Calculated properties

CrRh2 in I4/mmm by r²SCAN => average atomic basin volume of chromium from Bader analysis 10.0 Å3, average atomic basin volume of rhodium from Bader analysis 15.3 Å3
K2LiMnBr5 in Cmc21 by r2SCAN+U+rVV10 => Vzz(Li) 0.099 ×10²¹ V/m², quadrupole asymmetry parameter for lithium 0.20, magnitude of e²qQ/h at the Li site 0.096 MHz, highest Li NQR frequency 0.048 MHz, Vzz(Mn) -0.80 ×10²¹ V/m², quadrupole asymmetry parameter for manganese 0.75
silver nickel gallium fluoride AgNiGaF6 in P-31c by r2SCAN+U => electron effective mass in the ab plane 0.52 m_e, electron effective mass along the c axis 0.53 m_e
Ce-Cu-Sn compound CeCuSn in P6_3mc by r²SCAN => formation energy per atom -0.61 eV/atom
C1 S1 Sc4 in Imma by r²SCAN => abs. cross section per particle volume (small sphere in water, 400–700 nm) 22 μm²/μm³, abs. cross section per particle volume (small sphere in water, 700–1350 nm) 8.2 μm²/μm³
La1 O1 P1 Zn1 in R-3m by r2SCAN shifted to the HSE06 gap => index of refraction at 589 nm for light polarized perpendicular to the c-axis 3.07, index of refraction along c at a wavelength of 589 nm 3.05
B1 Ba1 P1 Ru2 in I4mm by r²SCAN (remark: metallic, and in good metals electrons carry most of the heat) => Wiedemann–Franz estimate of κe at T = 300 K 35 W m⁻¹ K⁻¹, bulk-to-shear modulus ratio 1.85, compressional wave velocity 4.94 km/s, speed of sound (transverse waves) 2.77 km/s, average elastic wave velocity vm 3.08 km/s, Debye temperature TD 345 K, theoretical minimum κL 0.82 W m⁻¹ K⁻¹
Br4 Cs2 Ge1 I2 in I4/mmm by r2SCAN+rVV10 => formation energy per atom -1.18 eV/atom
strontium chromium nitride Sr3CrN3 in Cmcm by r²SCAN => cell volume per atom 18.2 A^3/atom
calcium cadmium oxide Ca5CdO6 in C2/m by r²SCAN => Vzz(Cd) 0.24 ×10²¹ V/m², quadrupole asymmetry parameter for cadmium 0.11
calcium platinum germanide Ca2Pt3Ge5 in Cmc2_1 by r²SCAN => DOS at EF with SOC 0.28 per eV per atom
nickel manganese chloride NiMnCl4 in P2/m by r2SCAN+U+rVV10 shifted to the HSE06 gap => index of refraction along c at a wavelength of 589 nm 1.86, refractive index na at 589 nm 1.91, n (E ∥ b, λ = 589 nm) 1.92